First-principles data

Within LDA, the (001) face of β-TaNO (7.6 Å film) is found to have a γ_surf of 2.13 J/m^2.
The (100) face of Si₅C (space group #44) (5.3 Å film) was studied in PBE (remark: doubtful: it includes the strain energy of another functional's geometry), where its γ_surf equals 1.39 J/m^2.
Within PBE, the (001) face of Ag₂Se (space group #19) (15.4 Å film) is found to have a γ_surf of 0.28 J/m^2.
Within LDA, the (001) face of Y₂Al₃As₂ (space group #12) (21.0 Å film) (remark: doubtful: it includes the strain energy of another functional's geometry) is found to have a γ_surf of 0.81 J/m^2.
The (11-20) face of CoCu (space group #187) (3.7 Å film) was studied in PET-OMat-S (machine-learned potential), where its γ_surf equals 2.01 J/m^2.
The (11-20) face of wurtzite AlAs (space group #186) (12.0 Å film) was studied in r2SCAN (remark: doubtful: it includes the strain energy of another functional's geometry), where its γ_surf equals 0.78 J/m^2.
The (110) face of Ir₄ZnAlB₄ (space group #12) (8.5 Å film) was studied in PBEsol, where its γ_surf equals 2.67 J/m^2.
The (010) face of InGa₂P₃ (space group #44) (11.8 Å film) was studied in WC (remark: doubtful: it includes the strain energy of another functional's geometry), where its γ_surf equals 0.82 J/m^2.
The (001) surface of Co2CuAl (space group C2/c) (4.1 Å film) was studied in MACE-MPA-0 (machine-learned potential), where its γ_surf equals 1.58 J/m^2.
Within r2SCAN, the (0001) face of InCu₃O₂ (space group #166) (9.7 Å film) is found to have a γ_surf of 0.18 J/m^2.
The (11-20) face of CrCdSTe (space group #156) (7.6 Å film) was studied in PBE (remark: doubtful: it includes the strain energy of another functional's geometry), where its γ_surf equals 0.15 J/m^2.
The (10-11) face of CdAl₄ (space group #166) (7.5 Å film) was studied in SevenNet-0 (machine-learned potential), where its γ_surf equals 0.51 J/m^2.
Within r2SCAN, the (10-10) surface of NbMo2 (space group P-3m1) (15.5 Å film) is found to have a γ_surf of 3.06 J/m^2.
Within PBEsol, the (010) face of Sc₂InN₃ (space group #71) (4.5 Å film) is found to have a γ_surf of 1.08 J/m^2.
The (101) face of Co₂B (space group #140) (4.8 Å film) was studied in LDA (remark: doubtful: it includes the strain energy of another functional's geometry), where its γ_surf equals 3.36 J/m^2.
The (110) face of ZrTi₂N₃ (space group #139) (8.8 Å film) was studied in LDA (remark: doubtful: it includes the strain energy of another functional's geometry), where its γ_surf equals 1.71 J/m^2.
The (11-20) face of NaMoO₂ (space group #166) (4.2 Å film) was studied in PBEsol, where its γ_surf equals 1.40 J/m^2.
The (110) surface of L10 NiCu (space group P4/mmm) (7.1 Å film) was studied in LDA (remark: doubtful: it includes the strain energy of another functional's geometry), where its γ_surf equals 2.40 J/m^2.
Within revPBE, the (110) face of MoGeSi (space group #107) (11.6 Å film) (remark: doubtful: it includes the strain energy of another functional's geometry) is found to have a γ_surf of 1.79 J/m^2.
Within PBEsol, the (010) face of Ta₃CN₂ (space group #8) (8.9 Å film) is found to have a γ_surf of 3.23 J/m^2.
The (11-20) surface of NiAs-type NiTe (space group P63/mmc) (7.9 Å film) was studied in PBE (remark: doubtful: it includes the strain energy of another functional's geometry), where its γ_surf equals 0.44 J/m^2.
The (11-20) surface of PdAu (space group R-3m) (5.7 Å film) was studied in PBE, where its γ_surf equals 1.29 J/m^2.
The (100) face of ordered W₀.₅Mo₀.₅ (space group #65) (4.7 Å film) was studied in PET-MAD-S 1.6 (machine-learned potential), where its γ_surf equals 3.99 J/m^2.
The (11-20) face of CdZn₄S₄Se (space group #160) (7.8 Å film) was studied in PET-MAD-S 1.6 (machine-learned potential), where its γ_surf equals 0.45 J/m^2.